Simulation summary

When the reaction N-H* + SiH3(nBu) → N-SiH2(nBu)* + H2 (SiH3(nBu) = butylsilane) on amorphous Si$_3$N$_4$ with 4.3 NH$_2$ and 4.3 NH per 100 Å² of surface (surface cell area 1.16 nm²) is calculated with r2SCAN+rVV10 (remark: its edge-sharing tetrahedra may be unusually reactive; one patch of a glass that a learned potential made; the slab has a lower form), the newly formed Si-N bond length in the product is 1.72 angstrom.
When an isolated system of one neutral tin atom and one neutral lead atom (pair energy minus the sum of the isolated-atom energies, lowest state found) is calculated with scalar-relativistic PBE0 (remark: not checked against measurements; lacks spin-orbit coupling, which matters here), the energy relative to the separated atoms at R = 2 Å is 3.193 eV, the energy relative to the separated atoms at R = 2.2 Å is 0.020 eV and the energy relative to the separated atoms at R = 2.4 Å is -1.482 eV.